{"compound": "Li2Cu2O(SO4)2", "space_group": "#77", "method": "r²SCAN", "hole effective mass along [001] [m0]": 3.9}